Calculated properties

Calculations on Ru thermal ALD on Ru(10-15) with Ru(acac)2(CO)2 as precursor and N2H4 as co-reactant (doses: 10 Pa for 2 s then 100 Pa for 10 s, with 5 s purges, acac: acetylacetonate) with a mean-field microkinetic model on rev-vdW-DF2 (worse than guessing on published processes) (remark: this model missed its lab check; every site acts as a step edge in the model; the precursor already loosens a ligand as it lands; the model has no sink for the precursor's carbon, so any that stays limits growth; no growth of Ru, with solid C favoured; that may be false, as this functional puts deposition too far uphill) yield a net Ru growth per cycle at 200 °C of 0.00 atoms/nm² and a net Ru growth per cycle at 300 °C of 0.015 atoms/nm².